{"compound": "a single Cu adatom on Cu(110) under 1.5% of biaxial tension", "method": "transition-state theory on PBEsol with r²SCAN+rVV10's prefactor", "remark": "not checked against measurements", "hop frequency per pathway in the easiest direction at 25 °C [s⁻¹]": 1.6e+07, "hop frequency per pathway in the easiest direction at 100 °C [s⁻¹]": 1.8e+08, "hop frequency per pathway in the easiest direction at 250 °C [s⁻¹]": 2.7e+09, "hop frequency per pathway in the easiest direction at 400 °C [s⁻¹]": 1.2e+10}
{"compound": "single Co adatom on Ru(0001) with Al in a quarter of its top layer", "method": "transition-state theory on RPBE with PBEsol's prefactor", "remark": "not checked against measurements; the added element's arrangement is assumed", "hop frequency per pathway in the easiest direction at 25 °C [s⁻¹]": 11000, "hop frequency per pathway in the easiest direction at 100 °C [s⁻¹]": 560000, "hop frequency per pathway in the easiest direction at 250 °C [s⁻¹]": 4.9e+07, "hop frequency per pathway in the easiest direction at 400 °C [s⁻¹]": 5.9e+08}